Simulation summary

thermal ALD of HfSi on Si-terminated HfSi(210) (axes b < c < a) from Hf(CH3O)(MeCp)2(CH3), then SiH4, doses: 10 Pa for 2 s then 100 Pa for 10 s, with 5 s purges by a mean-field microkinetic model on r2SCAN+rVV10//rev-vdW-DF2 (worse than guessing on published processes) (remark: this model missed its lab check; the model has no sink for the precursor's carbon, so any that stays limits growth; no growth of HfSi, with solid SiC favoured; that may be false, as this functional puts deposition too far uphill) → net Hf deposition per ALD cycle at 400 °C 0.00 atoms/nm², net Si deposition per ALD cycle at 400 °C 0.00 atoms/nm²
Al monomer on Pt(100) by r2SCAN+rVV10 (remark: this method missed its lab check on barriers) → lowest-barrier direction's hop activation energy 1.394 eV, exchange-mechanism migration barrier of the adatom at the surface 0.562 eV
amorphous In-Ga-Zn oxide (In:Ga:Zn = 1:1:4), In atom (with a share of the trapped electrons; neighbours O at 2.16, 2.20, 2.29, 2.40 and 2.55 Å; nearest metal Zn at 2.65 Å; 5.23 Å from the defect) at interstitial H (charge -1; as a hydroxyl; nearest metals Ga at 2.4 Å, Ga at 2.6 Å, Ga at 2.6 Å, Zn at 2.7 Å and Zn at 2.8 Å) by HSE06 on r2SCAN geometries (remark: such values missed their lab check, which had only other elements; a learned potential made the glass; it may ionize in a larger cell; metals trap two of the electrons, and in HSE06 such forms are almost never as stable as charge +1; includes a lasting rearrangement of the glass) → C_Q(¹¹⁵In) -272 MHz, electric field gradient asymmetry parameter 0.56
the reaction MoOCl4* → MoCl4* + O* on Mo(321) precovered with 7.2 CH3 per nm², 1.11 nm² cell by harmonic transition-state theory on RPBE//rev-vdW-DF2 (remark: the barrier may be too high, as the path starts above the reactants' lowest state; the layer rearranges into a higher form than its reference, and a lower one may exist; the search may have missed a lower arrangement of the layer; any barrier to entering the layer is left out; may be too fast, as any rise to the separated fragments isn't counted) → log10 of the reactive sticking coefficient at 300 °C, neglecting site blocking by the layer -19.8
antiparallel bilayer of H-WTe2 on HfS2 sliding from AbC AcA to AbC BaB stacking, sites lettered from the bottom, anions in capitals, strained to a common lattice by LDA (remark: not checked against measurements; rough, as the gap is nearly or fully closed) → change in the potential step ΔV = V(vacuum above) − V(vacuum below) -77.8 mV, switchable 2D sheet polarization (half the size of the change in dipole per area normal to the plane) 0.344 pC/m, sliding barrier (out of AbC AcA stacking) 47.45 meV per unit cell, sliding barrier per area (out of AbC AcA stacking) 4.431 meV/Å², sliding energy barrier per unit cell out of AbC BaB stacking 1.13 meV per unit cell, peak interlayer shear stress (out of AbC AcA stacking) 772 MPa
Ge(100)-(2×1), with one OH and one H on each dimer, and every OH on the same side of the row, C atom (in C5H2F6O2; bonded to 2 C and O) of reacted hexafluoroacetylacetone (enol) (turned into C5H3F6O3 (with OH from the slab, on Ge)), coverage 0.78 per nm² by HSE06 ΔSCF on r2SCAN+rVV10 geometries (remark: its lab check passed, but had no case like this; other products may be lower; less sure, as electrons probably drifted into a level that the hole pulls down) → C 1s core-level binding energy (CLBE, from the surface's pre-adsorption vacuum level, aligned to one measured peak) 291.89 eV
amorphous SnO2, one He atom, at one cell's bottleneck, in a ring of 4 Sn and 4 O atoms, centred 1.56 Å from the nearest atom of the undisturbed glass, closest contacts He to O 1.96 Å and He to O 1.98 Å, at the transition state by r2SCAN+rVV10 (remark: a learned potential made the glass) → harmonic wavenumber ν̃ of the highest-frequency guest mode in a rigid glass matrix 900 cm^-1, 2nd highest harmonic normal-mode frequency of the gas species with the glass network fixed 580 cm^-1
adsorbate-free Rh(111) surface, ordered monolayer of C6H6O (R-OH → RO* + ½ H2, R = phenyl), 3.22 molecules per nm², 1 per cell by rev-vdW-DF2 (remark: not checked against measurements) → ΔE_rxn per molecule (vs uncoated surface + gas, negative if favourable) -0.79 eV, area-normalised energy of reaction between the uncoated substrate and the vapour (negative when exothermic) -2.5 eV/nm², bare-surface work function Φ0 5.46 eV
periclase (magnesium monoxide), Ga_Mg–V_O pair, charge 0, spin 1/2, about C4v symmetry, nucleus: Mg with 5 O at 2.06 to 2.11 Å, 4.03 Å from the atom with the most spin by PBEsol on HSE06 geometries (remark: the isotropic part lacks core polarization) → ²⁵Mg isotropic hyperfine coupling constant -40.7 MHz, ²⁵Mg axial hyperfine parameter b (A∥ = a + 2b) -2.17 MHz
Si₃H₈* → SiH₃SiHSiH₃* + H* on Br-precovered, Si-terminated Mo₃Si(110) (7.4 Br/nm²), 1.35 nm² cell by r2SCAN+rVV10//rev-vdW-DF2 (remark: the same calculation in rev-vdW-DF2 missed its lab check on clean surfaces' barriers; the saddle has no imaginary mode on a rigid slab; it binds differently on the clean surface) → transition-state destabilization relative to the clean surface, both energies referenced to the gas (positive = less stable) 2.53 eV
(101)-oriented α-cristobalite SiO₂ with a single-silanol surface concentration of 4.9 × 10¹⁴ cm⁻², C atom (in C6H15O6Si; bonded to 2 H, O and C; one of 2 alike) of the adsorbed product of the step O-Si(OEt)3* + O3 → O-Si(OEt)2(OCHMe-OOOH)* (earlier: Si(OEt)4 binds at O-H and loses OEt as EtOH), coverage 0.61 per nm² by HSE06 ΔSCF on r2SCAN+rVV10 geometries (remark: its lab check passed, but had no case like this; the product may have lower forms) → C 1s core-level binding energy (CLBE, from the surface's pre-adsorption vacuum level, aligned to one measured peak) 292.43 eV
amorphous In-Ga-O with In:Ga = 2:1, In atom (bonded to 5 O; 3.51 Å from the defect) at interstitial H (charge -1; as H on metal; nearest metals Ga at 1.5 Å, In at 2.5 Å, Ga at 2.6 Å, Ga at 3.1 Å and In at 3.4 Å) by HSE06 on r2SCAN geometries (remark: such values missed their lab check, which had only other elements; a learned potential made the glass; usually not the lowest form at this charge; includes a lasting rearrangement of the glass) → C_Q(¹¹⁵In) 309 MHz
Cr diffusion along the symmetric tilt grain boundary of hcp Ru with boundary plane (101̄2) and tilt axis [12̄10] by RPBE (remark: the same calculation in r2SCAN missed its lab check) → E_seg relative to the most stable bulk Ru site (negative = bound) -0.45 eV
amorphous In-Ga oxide (In:Ga = 1:1), In atom (bonded to 4 O and 2 H; to 5 O without the defect; 1.94 Å from the defect) at an O vacancy holding two H (charge 0; as two H on metals; the missing O was bonded to 3 In and 1 Ga; nearest metals In at 1.9 Å, In at 2.1 Å, Ga at 2.4 Å, In at 2.5 Å and In at 3.9 Å) by r2SCAN (remark: such values missed their lab check, which had only other elements; a learned potential made the glass) → C_Q(¹¹⁵In) -240 MHz, electric field gradient asymmetry parameter 0.72
reaction SiH₃N(CH₃)₂* → N(CH₃)₂* + SiH₃* on Si-terminated C54-TiSi₂(111) precovered with 13.2 F per nm², 1.36 nm² cell by harmonic transition-state theory on RPBE//rev-vdW-DF2 (remark: the layer has a lower arrangement that the search missed; the barrier may be too high, as the path starts above the reactants' lowest state; the surface itself rearranges; counts from the reactant's rearranged layer; the top may be too high, as its layer is in a higher form than the reactant's; the search may have missed a lower arrangement of the layer; may include a further rebuilding of the surface; the layer is metastable; any barrier to entering the layer is left out; may be too fast, as any rise to the separated fragments isn't counted) → log10 of the reactive sticking coefficient at 300 °C, neglecting site blocking by the layer -22.2
elemental silicon (space group Fd3̄m, cubic), Mo_Si at the 90° Shockley partial, Burgers vector 1/6⟨112⟩, line along ⟨110⟩, glide plane (111), core structure: glide set, with the double-period reconstruction, one defect per 15.4 Å of line by HSE06 on r2SCAN geometries (remark: the same calculation in r2SCAN missed its lab check) → defect–dislocation binding energy at midgap EF, q = -1 at the core and q = 0 in the bulk, positive for attraction 0.81 eV, segregation energy to the dislocation for charge state 0, sign chosen so that positive means attraction 0.68 eV, segregation energy to the dislocation for charge state -1, sign chosen so that positive means attraction 1.36 eV